ωB97X-D3(BJ) gives gaseous Mo(MeCp)(CO)⁻ (triplet, anion of: carbonyl(methylcyclopentadienyl)molybdenum) (remark: a ground state's spin is unsure) a net atomic charge of molybdenum in the Hirshfeld scheme of 0.11 e, a MeCp Hirshfeld charge of -0.57 e, a total Hirshfeld charge of the carbon monoxide ligand of -0.53 e, a Hirshfeld atomic spin population of molybdenum of 1.54, a Hirshfeld spin population (N_α − N_β) of the CpMe moiety of 0.23 and a spin population (Hirshfeld) of coordinated CO of 0.23.